First-principles data

1. the product complex of the gas-phase ligand exchange AlH2F + SiH4 → AlH3 + SiH3F, singlet: ωB97X-D3(BJ) Al–F separation for the bond that undergoes scission in the reaction 2.03 Å, bond order (Mayer) of the Al–F bond broken on going from reactants to products 0.30, Si–H separation for the bond that undergoes scission in the reaction 2.78 Å, bond order (Mayer) of the Si–H bond broken on going from reactants to products 0.06, distance between the Al and H atoms that become bonded in the reaction 1.61 Å, Mayer bond order of the Al–H bond formed in the reaction 0.89
2. gas-phase reaction Al(CH3CH(CH3)O)(CH3)2 + SiF(OSiH3)3 → Al(CH3CH(CH3)O)(CH3)F + Si(CH3)(OSiH3)3, second reactant: a molecular model of a fluoride; surface modeled: silica: ωB97X-D3(BJ) distance between the newly bonded Al and F atoms in the first product 1.66 Å, Al–F Mayer bond order in the first product (new bond) 1.05, Hirshfeld atomic charge of aluminum in product 1 0.67 e, length of the newly formed Si–C bond in the second product 1.84 Å, Si–C Mayer bond order in the second product (new bond) 1.22, partial atomic charge (Hirshfeld) of the reaction-center Si in product 2 0.57 e
3. transition state for gas-phase ligand exchange between WO(CH₃)₃F and Al(CH₃)₃ to give WO(CH₃)₄ and Al(CH₃)₂F, step 2 of the 2-step path with 2S+1 = 1: ωB97X-D3(BJ) distance between the Al and F atoms that become bonded in the reaction 1.68 Å, Mayer bond order of the Al–F bond formed in the reaction 0.99
4. prereaction complex for the ligand exchange WH₂(O)F₂(g) + AlH₃(g) → WH₃(O)F(g) + AlH₂F(g), total electron spin 0: ωB97X-D3(BJ) distance between the Al and F atoms that become bonded in the reaction 3.89 Å, Mayer bond order of the Al–F bond formed in the reaction 0.00
5. vapor-phase conversion of AlF₃ and BBr₃ into AlBrF₂ and BBr₂F by exchange of ligands: ωB97X-D3(BJ) d(Al-F) for the reacting bond of reactant 1 1.64 Å, Al-F Mayer BO (reacting bond, reactant 1) 1.15, Hirshfeld atomic charge on aluminum in reactant 1 0.86 e, second reactant's reacting B–Br bond length 1.89 Å, MBO(B–Br) for the reacting bond in the second reactant 1.38, Hirshfeld (stockholder) charge of boron in the second reactant 0.09 e